DFT results

crystal	symmetry	theory	result
RbNiPuBr6	P-31c	r2SCAN+U	quadrupole coupling size (Ni) 0.505 MHz; highest NQR line (Ni) 0.257 MHz; field gradient Vzz (Br) -14.6 ×10²¹ V/m²; field gradient's asymmetry (Br) 0.86; quadrupole coupling size (Br) 109 MHz; highest NQR line (Br) 60.7 MHz
Ag3NbTe4	P-43m, cubic	r2SCAN+rVV10	distance to the next valence band 0.00 eV